Calculated properties

monoclinic MgCeTl₂Se₄ in P2/m, monoclinic / HSE06 hybrid DFT / computed E_g (direct): 1.34 eV / computed band-gap energy (incl. SOC): 0.85 eV / computed min. direct gap (incl. SOC): 1.27 eV
L21 InAu₂La / r2SCAN meta-GGA / 5s-projected electron count per In site in the occupied bands: 1.3 / mean energy of the filled indium 5s states measured from the Fermi level: -5.34 eV / 5p-projected electron count per In site in the occupied bands: 2.2 / mean energy of the filled indium 5p states measured from the Fermi level: -2.56 eV